We ran DFT (PBEsol) on In4AlP2As3 (space group R3m) and found that its bulk modulus B0 is 63 GPa. We ran r2SCAN+D4 on pyrite-type zinc dioxide (biaxially strained by +1% in the (110) plane) and found that its static relative permittivity is 10. We ran r2SCAN meta-GGA on Ti4PAsBi2 (space group P2/m) and found that its calculated energy gap is 0.0 eV. When TiPd2 (space group I4/mmm) (+3% uniaxial strain along [100]) is calculated with PET-OMAD-S (machine-learned potential), the wavenumber of the lowest-lying optical phonon at the Brillouin zone centre (negative if imaginary) is 135.9 cm-1. We ran PET-OMAD-S (machine-learned potential) on Na2ZnSnSeS3 (space group Cm) and found that its heat of formation is -0.8 eV atom⁻¹. We ran r2SCAN+D3(BJ) on uzonite (tetraarsenic pentasulfide) (under 1 GPa pressure) and found that its distance from As to its farthest first-shell neighbor is 2.527 angstrom and its relative change in volume ΔV/V0 is -5.584 %. We ran r2SCAN meta-GGA on CaNiSiGe2 (space group I4mm) and found that its crystallographic density Dx is 5.206 g cm⁻³, its avg. NN distance rNN is 2.458 angstrom, its a-axis length is 4.227 angstrom, its lattice constant c is 9.716 angstrom and its avg. NN distance at the Ni site (5 neighbors) is 2.343 angstrom. When W2Nb2SSe7 (space group P3m1) is calculated with HSE06 hybrid DFT, the density of states N(E) averaged over approximately EF ± 0.4 eV is 0.334 states/eV per atom. We ran WC on KBaAs (space group P63/mmc) and found that its calculated energy gap is 0.4 eV. When La2CrMoO8 (space group C2) (uniaxial strain ∥ [001]: +3%) is calculated with r2SCAN meta-GGA, the mean atomic volume is 14 Å^3/atom. When SrMgS4 (space group I222) is calculated with DFT (PBEsol), the calculated minimum direct energy gap is 2.234 eV. When AgCu2AsTe4 (space group I-42m) is calculated with DFT (PBEsol), the heat of formation is 0.0 eV atom⁻¹. We ran r2SCAN meta-GGA on germanium(IV) selenide (space group P3121) and found that its mean atomic volume is 27 Å^3/atom. When NaPt2Se3 (space group R-3m) is calculated with vdW-DF2, the heat of formation is -0.6 eV atom⁻¹. We ran PBE0+SOC on AsPO2F6 (space group P-1) and found that its calculated energy gap is 8.0 eV. We ran DFT (PBEsol) on Mg2CdO3 (space group P-3m1) ((10-10) biaxial strain, ε∥ = +1.6%, ε⊥ = 0) and found that its strain energy per atom is 5.656 meV/atom and its average of the two in-plane principal stresses (tension taken as positive) is 5.523 GPa. When BaMgIn3 (space group I-4m2) is calculated with r2SCAN meta-GGA, the crystallographic density Dx is 5.694 g cm⁻³, the avg. NN distance rNN is 3.078 angstrom, the a-axis length is 4.839 angstrom, the lattice constant c is 12.61 angstrom and the average In-site bond length (first coordination sphere) is 2.952 angstrom. When Sr2SbBr (space group R-3m) is calculated with r2SCAN meta-GGA, the wavenumber of the lowest-lying optical phonon at the Brillouin zone centre (negative if imaginary) is 54.82 cm-1, the average κL at 300 K is 0.719 W/m·K, the κL perpendicular to c at 300 K is 0.782 W/m·K, the c-axis κ_lat at 300 K is 0.594 W/m·K and the directionally averaged lattice thermal conductivity at 300 K without isotope scattering is 0.721 W/m·K. We ran r2SCAN meta-GGA on In3AsSb2 (space group P3m1) and found that its bulk modulus B0 is 47 GPa. We ran MS0 on HfTiN2S (space group I4mm) ((001) biaxial strain, ε∥ = +1%, ε⊥ = 0) and found that its calculated energy gap is 1.1 eV. We ran DFT (PBEsol) on BaMg2S3 (space group Immm) and found that its mean atomic volume is 23 Å^3/atom. When WTlOIBr3 (space group Cm) is calculated with r2SCAN+rVV10, the crystallographic density Dx is 6.734 g cm⁻³, the avg. NN distance rNN is 2.484 angstrom, the a-axis length is 13.30 angstrom, the lattice parameter b is 3.785 angstrom, the lattice constant c is 7.965 angstrom and the β (conventional cell) is 108.5 °. When Cd3InAlS6 (space group R3m) is calculated with PET-OMat-S+D3(BJ) (machine-learned potential), the wavenumber of the lowest-lying optical phonon at the Brillouin zone centre (negative if imaginary) is 23.45 cm-1. We ran MACE-MPA-0 (machine-learned potential) on LaOH (space group R-3m) and found that its mean atomic volume is 16 Å^3/atom. We ran HSE06 hybrid DFT on InScO2 (space group R-3m) (remark: without LO-TO splitting) and found that its top zone-centre optical mode is 608 cm-1. When Be2Hg2ZnS5 (space group I-4m2) (uniaxial strain ∥ [110]: -2.4%) is calculated with r2SCAN meta-GGA, the strain energy per atom is 2.019 meV/atom and the tension-positive uniaxial stress is -1.343 GPa. When SrYAgSe3 (space group Cmcm) is calculated with DFT (PBEsol), the calculated minimum direct energy gap is 1.502 eV. When CsLiCdTeSe (space group C2221) is calculated with HSE06 hybrid DFT, the calculated energy gap is 2.5 eV. We ran r2SCAN meta-GGA on La6N2O2SeS3 (space group Cm) and found that its mean atomic volume is 24 Å^3/atom. We ran r2SCAN meta-GGA on Ti4NbV3Si4 (space group I-42m) and found that its wavenumber of the lowest-lying optical phonon at the Brillouin zone centre (negative if imaginary) is 128.6 cm-1. When Ag2CdGeSe3Te (space group Cm) is calculated with mBJ (remark: doubtful), the reciprocal of the direction-averaged inverse hole effective mass is 0.348 m_e. We ran DFT (PBEsol) on In2Al3As3P2 (space group Imm2) and found that its heat of formation is -0.4 eV atom⁻¹.